{"formula": "SiOₓ glass (x = 1.5, simulated as Si44O66)", "case": "one triplet O2 molecule, at one cell's bottleneck, in a ring of 6 Si and 6 O atoms, centred 1.99 Å from the nearest atom of the undisturbed glass, closest contact O to O 2.37 Å", "xc": "PBE0-D3(BJ) on r²SCAN+rVV10 geometries", "remark": "not checked against measurements; the glass is a bond-switching model; the search can miss sites where the gas takes an electron or reacts", "barrier to permeation (highest point of the easiest path through the glass, relative to the free gas) [eV]": 1.33, "barrier to diffusion (highest point of the easiest path through the glass, relative to the lowest site) [eV]": 1.50}
{"formula": "isolated S atom on a single WS2 layer", "xc": "HSE06+D3(BJ)//r²SCAN+rVV10", "remark": "not checked against measurements", "adsorption energy from the free atom (negative if bound) [eV]": -1.929}